Calculated properties

## C10H20MgO12 (#2)
r2SCAN+rVV10 shifted to the HSE06 gap results
onset of direct absorption at 1 per μm: 4.25 eV
calculated onset above band gap: 0.00 eV
onset of direct absorption at 10 per μm: 4.59 eV
direct absorption at 589 nm: 0.00 per μm
efficiency of an ideal solar cell 0.5 μm thick by direct absorption: 0.0 %

## ThTlCsCl6 (#163)
r2SCAN+rVV10 shifted to the HSE06 gap results
onset of direct absorption at 1 per μm: 4.98 eV
calculated onset above band gap: 0.06 eV
onset of direct absorption at 10 per μm: 5.78 eV
direct absorption at 589 nm: 0.00 per μm
efficiency of an ideal solar cell 0.5 μm thick by direct absorption: 0.0 %

## C18H48Si4Sn (#146)
r2SCAN+rVV10 shifted to the HSE06 gap results
onset of direct absorption at 1 per μm: 5.50 eV
calculated onset above band gap: 0.12 eV
onset of direct absorption at 10 per μm: 5.74 eV
direct absorption at 589 nm: 0.00 per μm
efficiency of an ideal solar cell 0.5 μm thick by direct absorption: 0.0 %

## Rb2Na3InO4 (Pnnm)
r2SCAN shifted to the HSE06 gap results
onset of direct absorption at 1 per μm: 3.53 eV
calculated onset above band gap: 0.04 eV
onset of direct absorption at 10 per μm: 4.12 eV
direct absorption at 589 nm: 0.00 per μm
efficiency of an ideal solar cell 0.5 μm thick by direct absorption: 1.2 %

## ThCe3Cs3Se8 (#166)
r2SCAN+rVV10 shifted to the HSE06 gap results
onset of direct absorption at 1 per μm: 3.12 eV
calculated onset above band gap: 0.18 eV
onset of direct absorption at 10 per μm: 4.93 eV
direct absorption at 589 nm: 0.00 per μm
efficiency of an ideal solar cell 0.5 μm thick by direct absorption: 2.6 %

## ThH2I2 (#166)
r2SCAN+rVV10 shifted to the HSE06 gap results
onset of direct absorption at 1 per μm: 3.04 eV
calculated onset above band gap: 0.01 eV
onset of direct absorption at 10 per μm: 3.50 eV
direct absorption at 589 nm: 0.00 per μm
efficiency of an ideal solar cell 0.5 μm thick by direct absorption: 4.0 %

## CoGaB2O6 (#148)
r2SCAN+U shifted to the HSE06 gap results
onset of direct absorption at 1 per μm: 4.31 eV
calculated onset above band gap: 0.07 eV
onset of direct absorption at 10 per μm: 4.51 eV
direct absorption at 589 nm: 0.00 per μm
efficiency of an ideal solar cell 0.5 μm thick by direct absorption: 0.0 %

## CuSm3GeS7 (#173)
r2SCAN shifted to the HSE06 gap results
remark: 4f levels left out
onset of direct absorption at 1 per μm: 3.09 eV
calculated onset above band gap: 0.43 eV
onset of direct absorption at 10 per μm: 3.48 eV
direct absorption at 589 nm: 0.00 per μm
efficiency of an ideal solar cell 0.5 μm thick by direct absorption: 3.5 %